Task: estimate the r2SCAN+rVV10 with HSE06 band edges result for Ca3SnO (110) grown on KLuS2 (10-14).
Answer: VBM of Ca3SnO relative to KLuS2 3.45 eV and CBM of Ca3SnO relative to KLuS2 0.406 eV

Task: estimate the r2SCAN+rVV10 with HSE06 band edges result for the Cd (0001)/Y2O3 (110) interface (remark: this method failed a lab check: a barrier's change between two metals on one substrate).
Answer: electron barrier height 2.10 eV and hole barrier height 3.58 eV

Q: What does r2SCAN+rVV10 give for Pm-3n Mo3Ga(100) on Fm-3m TiN(100)?
A: The work of separation (WoS) is 2.51 J/m², the smallest cross-interface atomic separation is 2.04 Å and the contact potential difference Φ(Mo3Ga) − Φ(TiN) is 1.29 eV.

Task: estimate the r2SCAN+rVV10 with HSE06 band edges result for Ta3N5 (001) grown on RbF (100).
Answer: VBM of Ta3N5 relative to RbF 4.53 eV and CBM of Ta3N5 relative to RbF -0.978 eV

Q: What does r2SCAN with HSE06 band edges give for a Pd2Ge contact to SiGe (110)?
A: The electron barrier height is 0.772 eV and the hole barrier height is 0.262 eV.

Q: What does r2SCAN+rVV10 give for bilayer MgCu3Cl2(OH)6?
A: The reversible work of separation per unit interface area is 0.729 J/m², the shear stiffness is 48.4 GPa/nm and the interlayer gap measured between outermost atom centers is 1.51 Å.

Q: What does r2SCAN+rVV10 with HSE06 band edges give for Ba3In2O6 (001) grown on Mg3NF3 (100)?
A: The VBM of Ba3In2O6 relative to Mg3NF3 is 0.0317 eV and the CBM of Ba3In2O6 relative to Mg3NF3 is -3.34 eV.

Task: estimate the r2SCAN+rVV10 with HSE06 band edges result for BaMg2Bi2 (0001) grown on NbFeSb (110).
Answer: VBM of BaMg2Bi2 relative to NbFeSb 0.537 eV and CBM of BaMg2Bi2 relative to NbFeSb -0.149 eV

Task: estimate the r2SCAN+rVV10 with HSE06 band edges result for HfS2 (0001) grown on WSe2 (0001), lattice match 2.
Answer: VBM of HfS2 relative to WSe2 -1.68 eV and CBM of HfS2 relative to WSe2 -1.25 eV

Q: What does r2SCAN+rVV10 give for NiTe2 (0001)/GeSb2Te4 (0001)?
A: The smallest cross-interface atomic separation is 3.64 Å and the interface dipole Δ is 0.168 eV.

Q: What does r2SCAN+rVV10 give for CaS (100)/Ca3WO6 (001)?
A: The work of separation (WoS) is 1.56 J/m², the smallest cross-interface atomic separation is 2.24 Å and the interface dipole Δ is 1.34 eV.

Q: What does r2SCAN+rVV10 give for Ti(0001) on KCl(001) (rock salt structure)?
A: The separation between the metal and substrate slabs is 2.00 Å.

Task: estimate the r2SCAN+rVV10 result for SrGa4 (101)/SnSe (100) [Pnma].
Answer: smallest cross-interface atomic separation 2.97 Å and interface dipole Δ -1.33 eV

Task: estimate the r2SCAN+rVV10 result for bcc W (110)/Pd (110).
Answer: work of separation (WoS) 5.14 J/m², smallest cross-interface atomic separation 2.54 Å and contact potential difference Φ(W) − Φ(Pd) 0.0837 eV

Q: What does r2SCAN+rVV10 give for Au (110)/LiTa3O8 (110) (remark: this method failed a lab check: work of separation)?
A: The work of separation (WoS) is 0.479 J/m².

Task: estimate the r2SCAN+rVV10 with HSE06 band edges result for Ca3BiN (100) grown on Ca3SnO (100), lattice match 2.
Answer: VBM of Ca3BiN relative to Ca3SnO -0.667 eV and CBM of Ca3BiN relative to Ca3SnO -0.199 eV

Q: What does r2SCAN+rVV10 give for NdPdBi (110)/SnO2 (110)?
A: The work of separation (WoS) is 1.95 J/m², the smallest cross-interface atomic separation is 2.21 Å and the interface dipole Δ is -2.03 eV.

Q: What does r2SCAN+rVV10 give for NaMgF3 (001)/Ca2Ga2O5 (010)?
A: The work of separation (WoS) is 1.68 J/m², the smallest cross-interface atomic separation is 1.94 Å and the interface dipole Δ is -0.527 eV.

Task: estimate the r2SCAN+rVV10 result for La2I5 (2L) (remark: this method failed a lab check: normal stiffness).
Answer: out-of-plane interlayer force constant per unit area 36.1 GPa/nm

Task: estimate the r2SCAN+rVV10 result for bcc W (100)/TiW (100) [bcc (100)], lattice match 3.
Answer: work of separation (WoS) 7.77 J/m², smallest cross-interface atomic separation 2.72 Å and contact potential difference Φ(W) − Φ(TiW) 0.640 eV

Task: estimate the r2SCAN+rVV10 with HSE06 band edges result for TiO2 (100) [P42/mnm] grown on tetragonal GeO2 (100).
Answer: VBM of TiO2 relative to GeO2 0.219 eV and CBM of TiO2 relative to GeO2 -0.156 eV

Q: What does r2SCAN+rVV10 with HSE06 band edges give for cubic ZnS (100) grown on K3OI (100)?
A: The VBM of ZnS relative to K3OI is 0.0927 eV and the CBM of ZnS relative to K3OI is 1.14 eV.

Task: estimate the r2SCAN result for a VSi2 contact to GaP (100).
Answer: interfacial energy 1.69 J/m²

Task: estimate the r2SCAN+rVV10 result for TaO2 (100)/Cu (111).
Answer: work of separation (WoS) 1.09 J/m², smallest cross-interface atomic separation 2.04 Å and contact potential difference Φ(TaO2) − Φ(Cu) -0.620 eV